Computed values

CuTe contact to GaN(0001) / r2SCAN meta-GGA / energy per unit interface area: 1.22 J/m²
Sn on InGaAs2(001) / r2SCAN meta-GGA / energy per unit interface area: 0.46 J/m²
TaSn2 contact to In2AsP(001) / r2SCAN meta-GGA / energy per unit interface area: 0.70 J/m²
LuSi contact to Si(111), with segregated O / r2SCAN meta-GGA / energy per unit interface area: -0.52 J/m²
Dy on AlN(0001) / r2SCAN meta-GGA / energy per unit interface area: 0.09 J/m²
Fe2P on ZnO(0001) / r2SCAN meta-GGA / energy per unit interface area: 1.21 J/m²
Pd3B contact to InAlAs2(110) / r2SCAN meta-GGA / energy per unit interface area: 0.30 J/m²
Nb3Ga2 contact to InGaAs2(001) / r2SCAN meta-GGA / energy per unit interface area: 0.61 J/m²
Fe2As contact to ZnO(0001) / r2SCAN meta-GGA / energy per unit interface area: 1.23 J/m²
ErSi contact to ZnO(0001) / r2SCAN meta-GGA / energy per unit interface area: -4.20 J/m²
Ni contact to AlGaN2(0001) / r2SCAN meta-GGA / energy per unit interface area: 1.41 J/m²
IrSn2 contact to InAlAs2(001) / r2SCAN meta-GGA / energy per unit interface area: 0.90 J/m²
Zn contact to CdZnTe2(001) / r2SCAN meta-GGA / energy per unit interface area: 0.47 J/m²
CuTe contact to SiGe(001) / r2SCAN meta-GGA / energy per unit interface area: 0.15 J/m²
Zr5Pb3 contact to AlGaAs2(110) / r2SCAN meta-GGA / energy per unit interface area: -0.58 J/m²
Eu contact to AlGaN2(000-1) / r2SCAN meta-GGA / energy per unit interface area: -0.11 J/m²
Hf2Ni contact to Ga2AsSb(001) / r2SCAN meta-GGA / energy per unit interface area: 0.00 J/m²
Gd contact to AlN(0001) / r2SCAN meta-GGA / energy per unit interface area: -0.36 J/m²
CrPt3 contact to 6H-SiC(0001) / r2SCAN meta-GGA / energy per unit interface area: 0.38 J/m²
ScCo2 on SiGe(110) / r2SCAN meta-GGA / energy per unit interface area: 0.27 J/m²
Ba on InAlAs2(001) / r2SCAN meta-GGA / energy per unit interface area: -1.71 J/m²
Mg2Er contact to GaN(0001) / r2SCAN meta-GGA / energy per unit interface area: -0.93 J/m²
HfGa3 on H-terminated diamond(001) / r2SCAN meta-GGA / energy per unit interface area: 1.33 J/m²
Yb3Si5 on H-terminated diamond(110) / r2SCAN meta-GGA / energy per unit interface area: -0.19 J/m²